DFT results

At the r²SCAN level, Mn→Ru substitution (Mn in place of Ru) at the Σ3 (111)[1-10] symmetric tilt GB in CsCl-structure RuAl (substituting for Ru 2.6 Å from the boundary plane, one solute atom per 0.62 nm²) (remark: not checked against measurements) shows an energy of the segregated solute minus that of the solute on a substitutional site in bulk RuAl of 0.00 eV.